Simulation summary

SnSeS in P21/c / r2SCAN+rVV10 / magnetic moment: 0.00 Bohr magnetons per atom
Er2Ni2Cd in P4/mbm / r2SCAN (remark: 4f moments left out) / magnetic moment: 0.00 Bohr magnetons per atom